Simulation summary

P-doped Si3Ge (P-4m2, 1.04% of Si sites substituted, 3.8×10²⁰ cm⁻³), ordered alloy, periodic array of neutral dopants, site beside 4 Si, at the undoped r2SCAN lattice, a competing form, moved to the site beside 2 Si and 2 Ge, site symmetry mm2; DFT-r2SCAN (remark: not checked against measurements); relative energy ΔE with respect to the lowest-energy configuration of site symmetry -42m: 0.01 eV; ⟨dNN⟩ around P: 2.383 Å; d_min(P–NN): 2.346 Å; longest bond distance from P to its first coordination shell: 2.421 Å; off-site displacement of the phosphorus atom: 0.01 Å